formula & system & theory & remark & change in vacuum level on adsorption [eV] \\
\hline
Si2H6 adsorbed on bare bixbyite Y2O3(111) & coverage 0.52 per nm², intact & r2SCAN+rVV10 & at best metastable, as a reacted form is lower in r2SCAN+rVV10 & 0.30 \\